- wurtzite-type GaN containing 8.33 at.% substitutional phosphorus on an anion basis, stress-free, Ga48P4N44 cell: r2SCAN+rVV10 average Z*_Born(Ga) for directions perpendicular to c 2.64 e, average Born effective charge of Ga along the c axis 2.80 e, average Z*_Born(N) for directions perpendicular to c -2.73 e, average Born effective charge of N along the c axis -2.86 e, average Z*_Born(P) for directions perpendicular to c -1.60 e, average Born effective charge of P along the c axis -2.15 e